DFT results

Task: estimate the DFT-LDA result for orthorhombic NbTiMoN<sub>3</sub> (Amm2) (+1.6% (001) biaxial strain).
Answer: volume 10.1 Å³ per atom

Task: estimate the DFT (PBE) result for hexagonal CoCu (P6<sub>3</sub>/mmc).
Answer: volume 11.5 Å³ per atom